Simulation summary

one Ag atom on a free-standing trigonal-prismatic (1H) MoS2 monolayer with two adjacent S top-bottom pairs missing
functional: RPBE on r2SCAN+rVV10 geometries
remark: not checked against measurements
barrier to pass through the sheet from where it lands: 3.34 eV

one Au atom on free-standing graphene with a divacancy whose 4 rim atoms are replaced by O
functional: RPBE on r2SCAN+rVV10 geometries
remark: not checked against measurements
barrier to pass through the sheet from where it lands: 2.09 eV

one Pb atom on free-standing monolayer 1H-WSe2 with one W vacancy
functional: rev-vdW-DF2 on r2SCAN+rVV10 geometries
remark: not checked against measurements; a trap on the path costs more to leave; from below, a trap on the path costs more to leave; assumes that the spin changes freely; leaving the opening costs more
barrier to pass through the sheet from where it lands (from above): 1.25 eV
barrier to pass through the sheet from where it lands (from below): 1.23 eV

single calcium adatom on a suspended hexagonal SiO2 bilayer without defects
functional: r2SCAN+rVV10
remark: not checked against measurements
barrier to pass through the sheet from where it lands: 1.60 eV

one Zr atom on defect-free freestanding single-layer 1T-PtS2
functional: r2SCAN+rVV10
remark: not checked against measurements; a trap on the path costs more to leave
barrier to pass through the sheet from where it lands: 0.73 eV

single Nb atom on freestanding graphene containing a 21.8° tilt grain boundary composed of 5-7 rings
functional: HSE06+rVV10 on r2SCAN+rVV10 geometries
remark: not checked against measurements
barrier to pass through the sheet from where it lands: 4.80 eV

one Ta atom on free-standing monolayer 1H-TaS2 with one S vacancy in the upper face
functional: rev-vdW-DF2
remark: not checked against measurements
barrier to pass through the sheet from where it lands (from above): 2.04 eV
barrier to pass through the sheet from where it lands (from below): 1.72 eV

Ru on free-standing 1L h-BN with an H-passivated single-ring hexavacancy, one H on each of its 6 edge atoms
functional: RPBE on r2SCAN+rVV10 geometries
remark: not checked against measurements; a lower site may be missing; the atom pulls one of the sheet's from its place; a trap on the path costs more to leave; leaving the opening costs more
barrier to pass through the sheet from where it lands: 0.36 eV

Cr single atom + V_S(top) + V_S(bottom), same column, in free-standing 1H-MoS2 monolayer
functional: RPBE on r2SCAN+rVV10 geometries
remark: not checked against measurements; the top is a crossing of two electronic states; assumes that the spin changes freely
barrier to pass through the sheet from where it lands: 2.80 eV

free-standing monolayer 1H-MoS2 with a 21.8°, Mo-Mo-bonded 5-7 tilt boundary and one adsorbed Au atom
functional: RPBE on r2SCAN+rVV10 geometries
remark: not checked against measurements
barrier to pass through the sheet from where it lands: 2.49 eV

free-standing monolayer 1H-MoS2 with a 21.8°, S-S-bonded 5-7 tilt boundary and one adsorbed Rh atom
functional: RPBE on r2SCAN+rVV10 geometries
remark: not checked against measurements; a trap on the path costs more to leave; assumes that the spin changes freely; leaving the opening costs more
barrier to pass through the sheet from where it lands: 0.78 eV

one indium atom on a suspended hexagonal BN single layer with a four-atom nanopore centred on a missing B site, its three neighbours also missing
functional: r2SCAN+rVV10
remark: not checked against measurements
barrier to pass through the sheet from where it lands: 2.70 eV

one V atom on defect-free freestanding single-layer 1T-HfSe2
functional: r2SCAN+rVV10
remark: not checked against measurements
barrier to pass through the sheet from where it lands: 2.24 eV